Calculated properties

r2SCAN+rVV10 run on OsI2F6 (P-1) finished: electrons per atom (filled shells, Os 5d) = 5.0, band centre from the valence band top (filled shells, Os 5d) = -4.72 eV, electrons per atom (filled shells, I 5p) = 4.4, band centre from the valence band top (filled shells, I 5p) = -2.51 eV, electrons per atom (filled shells, F 2p) = 5.5, band centre from the valence band top (filled shells, F 2p) = -4.38 eV